Computed values

Compound	Space group	Case	Method	¹⁴N HFC principal value Aii (lowest in magnitude) [MHz]	¹⁴N A-tensor eigenvalue of intermediate magnitude [MHz]	Largest-magnitude principal component of the nitrogen-14 hyperfine interaction [MHz]	Part of the ¹⁴N hyperfine constant a_iso due to core-electron spin polarization [MHz]
wurtzite AlN	P6₃mc	Pt substitutional on Al, charge -1, spin 1, about Cs symmetry, nucleus: N with 4 Al at 1.90 to 1.91 Å, 3.05 Å from the atom with the most spin	HSE06	5.41	5.53	8.55	-0.87